{"compound": "oxygen-vacancy–fluorine complex near the interface of an amorphous SiO2 film on amorphous InGaZnO4", "system": "6.3 Å into the amorphous InGaZnO4 from interface 2", "method": "HISS", "remark": "one site in one model; shallow levels aren't counted", "stable charge state across the a-InGaZnO4 band gap [e]": 1}
{"compound": "an O vacancy near the interface of amorphous Al2O3 on amorphous InGaZnO4", "system": "0.4 Å into the amorphous Al2O3 from interface 2", "method": "HSE06 hybrid DFT", "remark": "one site in one model; shallow levels aren't counted; includes a wider rearrangement of the stack; a lower structure may be missing", "stable charge state across the a-InGaZnO4 band gap [e]": 2}